1. MnFe3Al (120) surface (P21/c): r²SCAN surface energy 2.1 J/m²
2. antiperovskite Fe3SnC (100) surface (Pm-3m): r²SCAN surface energy 1.3 J/m²
3. arsenopyrite-type RuSbTe: r2SCAN+rVV10 formation energy -0.4 eV/atom
4. Ba3Sc2O6 (I4/mmm): diffusion Monte Carlo on cohesion (with LDA's fixed nodes) DMC cohesive energy 6.08 eV/atom
5. Cs2ZrF6 (cesium hexafluorozirconate) (P-3m1): diffusion Monte Carlo on cohesion (with LDA's fixed nodes) DMC cohesive energy 5.076 eV/atom
6. CdSc2O4 (Fd-3m): AFQMC on cohesion (against r2SCAN) ΔE_coh (AFQMC − DFT) -0.03 eV/atom
7. L21 Co2TiAl: r²SCAN magnetic moment per atom 0.0 μB/atom; vs experiment: saturation moment per atom 0.185 μB (L2_1 Heusler)
8. Sc4TiNi5 (P4/mmm): r²SCAN (remark: the crystal is unstable) −ΔE_rxn for H2 uptake 1.97 eV per molecule
9. SrPdSn3 (I4mm): GGA-PBEsol mass per unit volume 7.11 g cm⁻³, E_hull (compound itself excluded from the hull) -19 meV/atom, D(EF) 0.37 per eV per atom
10. GaAl2P3 (Cc): evGW0 from r2SCAN evGW0 direct band gap 3.02 eV
11. orthorhombic barium disilicide (Pnma): diffusion Monte Carlo on cohesion (with LDA's fixed nodes, against r2SCAN+rVV10) ΔE_coh (DMC − DFT) -0.35 eV/atom
12. CuIn3Sb2Te2 (P-4m2): r²SCAN shear elastic modulus 22 GPa, Young's modulus 56 GPa
13. Ca2GaGeN (P21/m): derived from r2SCAN and from the RPA on formation and cohesion (on r2SCAN's orbitals) RPA–DFT formation energy discrepancy 0.09 eV/atom
14. LiSrP (P63/mmc): r²SCAN K0 48 GPa
15. TiMo3Mn2B4 (Amm2), j: 0.55, double counting: fixed, bands: pbesol, kelvin: 600: PBEsol+DMFT at 600 K with J = 0.55 eV and a fixed double counting, paramagnetic Eg (DMFT, paramagnetic) 0.0 eV, DMFT mass enhancement 1/Z 1.72, γ_DMFT per f.u. 46.0 mJ/(mol K²), maximum persistent local magnetic moment along one axis in the paramagnetic state (DMFT) 0.89 Bohr magnetons, max. local √⟨m_z²⟩ (DMFT) 2.00 Bohr magnetons
16. Li4Ca2MgSi2N6 (C2/m): derived from diffusion Monte Carlo on cohesion (with LDA's fixed nodes) and from the RPA on formation and cohesion (on r2SCAN's orbitals) RPA underestimation of the cohesive energy 0.18 eV/atom
17. Na2SrSiS4 (I-42m): r²SCAN magnetic moment per atom 0.0 μB/atom
18. Hf2ZrSi2 (Pmc21): the RPA on the bulk modulus (on r2SCAN's orbitals) bulk modulus in the random-phase approximation 147.4 GPa
19. Cs3Co2F9 (100) surface (C2/c): r²SCAN ionisation energy 6.4 eV
20. ScAsTe (P4/nmm): r2SCAN+rVV10 average volume per atom 22 A^3/atom
21. Ti3CS (P63mc): r²SCAN mass per unit volume 4.55 g cm⁻³, E_hull (compound itself excluded from the hull) 97 meV/atom, crystal binding energy relative to isolated atoms 6.00 eV/atom, D(EF) 0.57 per eV per atom
22. CuPS3 (P42/mnm): r2SCAN+rVV10 magnetic moment per atom 0.0 μB/atom
23. Sc5O6 (C2/m), (001) surface: r²SCAN workfunction 3.2 eV
24. ordered MgSe0.2S0.8 (I4/mmm): r²SCAN mass per unit volume 3.00 g cm⁻³, E_hull (compound itself excluded from the hull) 13 meV/atom, crystal binding energy relative to isolated atoms 3.91 eV/atom
25. MgGeAsP (I212121): r2SCAN+rVV10 mass per unit volume 3.64 g cm⁻³, E_hull (compound itself excluded from the hull) 18 meV/atom, crystal binding energy relative to isolated atoms 3.49 eV/atom
26. Co21Ga2B6 (100) surface (Fm-3m): r²SCAN surface energy 2.4 J/m²
27. MgSc2S4 (magnesium scandium sulfide) (Fd-3m): r²SCAN formation energy -2.1 eV/atom
28. CaAl2Si2-type BaMg2As2: HSE calculated smallest direct gap 2.17 eV, mass per unit volume 4.13 g cm⁻³, E_hull (compound itself excluded from the hull) -123 meV/atom
29. KFe2S3 (Cmcm): r²SCAN calculated VBM–CBM gap 1.3 eV
30. CuAlGeTe4 (I-4): r²SCAN magnetic moment per atom 0.0 μB/atom
31. chalcopyrite magnesium germanium arsenide: r2SCAN+rVV10 mass per unit volume 4.20 g cm⁻³, E_hull (compound itself excluded from the hull) 13 meV/atom, crystal binding energy relative to isolated atoms 3.35 eV/atom
32. Zr3CuN (Cmcm): r²SCAN shear elastic modulus 74.5 GPa, Young's modulus 192 GPa